First-principles data

[ωB97X-D3(BJ)] gaseous ReO3(OMe)⁻, doublet, anion of: methoxotrioxorhenium: maximum Hirshfeld spin population (α − β) of one monoatomic oxygen ligand on the central rhenium = 0.28, methoxido ligand spin population from Hirshfeld analysis = 0.07